DFT results

formula & symmetry & system & theory & remark & result \\
\hline
Heusler ScNi$_{2}$Al & - & (110) face, t$_{film}$ = 8.5 Å & mBEEF & doubtful: it includes the strain energy of another functional's geometry & surface energy 1.55 J/m² \\
Zr$_{4}$NiSn & P4/mcc & Pb atom occupying a Sn lattice site, site fraction 1/4 & LDA & - & density of states within about 0.4 eV of the Fermi level 1.241 states/eV per atom \\
In7AlAs3Sb5 & P3m1 & - & r2SCAN & - & lattice constant a 4.472 Å; lattice constant c 29.48 Å \\
Zr4CrZn3 & P4/mmm & (110) surface, 11.6 Å film & PBEsol & - & density of states within about 0.2 eV of the Fermi level 0.899 states/eV per atom; spin polarisation near the Fermi level -10.81 %; largest spin moment on one atom 2.003 μB \\